DFT results

Crystal	Symmetry	System	Functional	Remark	Result
Al(C2H5)Cl* → Al(C2H5)* + Cl* on the Al-terminated Al3Ti(110) surface	-	-	r²SCAN+rVV10//rev-vdW-DF2	the same calculation in rev-vdW-DF2 missed its lab check; the top lies below the separated reactants or products	activation barrier relative to the adsorbed reactant 0.26 eV
reduced-density amorphous InGaZnO4 (ρ = 4.75 g cm⁻³)	-	Ga atom (bonded to 4 O; 3.60 Å from the defect) at an O vacancy holding one H (charge -1; as H on metal; the missing O was bonded to 1 In, 1 Ga and 1 Zn; nearest metals Zn at 1.6 Å, Ga at 2.0 Å, In at 2.5 Å, Ga at 3.2 Å and Zn at 3.7 Å)	HSE06 on r²SCAN geometries	such values missed their lab check; a learned potential made the glass; metals trap two of the electrons, and in HSE06 such forms are almost never as stable as charge +1	nuclear quadrupole coupling constant C_Q of ⁷¹Ga -13.4 MHz
α-Al2O3	R-3c, No. 167	C dopant on an O site, charge +1, spin 1/2, about C1 symmetry, nucleus: Al with 5 O at 1.85 to 2.00 Å and 1 C at 2.06 Å, 2.06 Å from the atom with the most spin	hybrid DFT (HSE06)	this charge is never the stable one; the isotropic part lacks core polarization	smallest-magnitude principal value of the ²⁷Al hyperfine tensor 39.7 MHz; ²⁷Al principal hyperfine constant Aii (middle in magnitude) 40.2 MHz; largest-magnitude principal value of the ²⁷Al hyperfine tensor 62.5 MHz
bare (0001)-oriented ruthenium surface	-	Cl atom (bonded to 3 Ru of the surface) of reacted HCl (split into Cl (on Ru) and H (on Ru)), coverage 0.99 per nm²	r²SCAN on r²SCAN+rVV10 geometries	other products may be lower	ground-state Bader charge of Cl -0.47 e; final-state partial charge on Cl from Bader analysis, including the charge of the core hole -0.03 e; adsorbate Bader electron gain in the core-hole state (overstates charge transfer) 0.56